Calculated properties

compound	symmetry	case	functional	frequency below which phonons contribute 50% of κL in 100 nm grains [cm^-1]	frequency below which phonons contribute 90% of κL in 100 nm grains [cm^-1]
Na₄Ga₃Si₃O₁₂Br	P-43n	at 600 K	r²SCAN	42	115
Ba₃Ge₆O₁₂N₂	P-3	at 600 K	r²SCAN	47	321
Tm₂OS₂	P2₁/c	at 300 K	r²SCAN	55	161
ZnTi(BO₃)₂	P2₁/c	at 300 K	r²SCAN	111	357
Sc₇BCl₁₂	R3	at 300 K	r²SCAN	52	123
Mg2ScTaO6	R3	at 300 K	r²SCAN	91	279
terbium cobalt oxide (TbCoO₃)	Pnma	at 300 K	r2SCAN+U	85	298
OsSbS	P2₁/c	at 600 K	r²SCAN	93	147
calcium copper platinum oxide (Ca₇CuPt₂O₁₂)	C2	at 300 K	r²SCAN	70	221
zinc manganese gallium sulfide (ZnMnGa₄S₈)	C2	at 300 K	r²SCAN	59	97
AcSI	R-3m	at 600 K	r2SCAN+rVV10	39	90
half-Heusler NbCoSn	-	at 600 K	r²SCAN	111	201